Calculated properties

harmonic transition-state theory on r2SCAN+rVV10//rev-vdW-DF2 predicts that the reaction Rh(CH2CHCH)* → Rh* + CH2CHCH* on Al/Rh-terminated RhAl(110) precovered with 11.9 Al per nm² (1.01 nm² surface supercell) (remark: the same calculation in rev-vdW-DF2 missed its lab check on clean surfaces' barriers; the saddle has no imaginary mode on a rigid slab; the surface itself rearranges) has a decadic logarithm of the forward rate coefficient in s⁻¹ at 200 °C of 7.0, a decadic logarithm of the forward rate coefficient in s⁻¹ at 300 °C of 8.1, a decadic logarithm of the forward rate coefficient in s⁻¹ at 400 °C of 8.8 and a log10 of the reverse reaction rate per site in s⁻¹ at unit coverages and 300 °C of 2.1.

r2SCAN on HSE06 geometries gives Fe_Si in zinc blende Si₀.₅Ge₀.₅ (an ordered alloy, charge -2, spin 2, about Td symmetry, nucleus: Ge with 4 Si at 2.40 Å, 9.09 Å from the atom with the most spin, mean of 12 alike) a net unpaired spin inside the atomic Voronoi polyhedron of -0.002 electrons.

rev-vdW-DF2 gives SiH₃N(CH₃)₂ adsorbed on Si-terminated IrSi(011) (axes b < a < c) carrying 5.1 preadsorbed F per nm² (1.57 nm² surface supercell) (remark: it may split as it lands) a net charge of the adsorbed species by Bader analysis of 0.49 e, an adsorption-induced work function shift Δφ of -1.20 eV and an upper end of the adsorbate's harmonic vibrational spectrum of 3065 cm^-1.

rev-vdW-DF2//r2SCAN+rVV10 predicts that the reaction N(surface) + 3/2 F2(g) → 3 F(surface) + 1/2 N2(g) on initially bare (101̄0) surface of GaN after replacing 4.1 N per nm² with 3 F each (surface unit cell of 0.99 nm²) (remark: not checked against measurements) has a mean differential reaction energy over the range from zero to this coverage of -10.45 eV.

DFT-r2SCAN predicts that N bound to the O vacancy in IrO₂ (iridium oxide) (P4₂/mnm, no. 136) (N adjacent to 3 Ir and 1 O) has a minimum N-Ir distance of 1.89 angstrom, a minimum N-O distance of 2.43 angstrom and a d(N–V_O) with the vacancy at the nearest ideal O site of 0.01 angstrom.

DFT-HSE06 predicts that diffusion of the Al self-interstitial along the (01-12) twin boundary in corundum Al2O3 (defect charge state +3) (remark: the same calculation in r2SCAN missed its lab check; no finite-size charge correction) has a migration activation energy E_a,m parallel to [21̄1̄0] of 2.77 eV, a migration activation energy E_a,m parallel to [011̄1̄] of 2.19 eV and a lowest activation energy for migration along the boundary minus that in the bulk of 0.80 eV.

TASK predicts that substitutional C on an O site near the amorphous Al₂O₃/amorphous In₃GaZn₂O₈ interface (2.3 Å into the a-In₃GaZn₂O₈ from interface 1) (remark: one site in one model; the glass itself may hold the carrier; a nearby site is lower; a lower state of another sort isn't counted; includes a wider rearrangement of the stack; an unsure charge correction; the same calculation in HSE06 missed its lab check) has an E(+6/+4) − E_V, with E_V of amorphous In₃GaZn₂O₈ of 1.83 eV.

r2SCAN + harmonic transition-state theory predicts that interstitial S (Sᵢ) diffusion in MoN (molybdenum mononitride) (Pnma, no. 62) (S on the N site with that atom kicked out in the ground state, along the fastest diffusion direction, [010], H₂S and H₂ at 1 bar each, assuming a dilute solution and no compound formation) (remark: not checked against measurements; the defect's cell may have distorted, which slightly raises its energy; the small cell strains the interstitial, raising its energy; the barrier along one axis is at rougher settings; a lower path may have been missed) has a log₁₀ of the permeability Φ (atoms m⁻¹ s⁻¹) at 100 °C of -99.4, a log₁₀ of the permeability Φ (atoms m⁻¹ s⁻¹) at 400 °C of -46.5 and a log₁₀ of the permeability Φ (atoms m⁻¹ s⁻¹) at 800 °C of -21.9.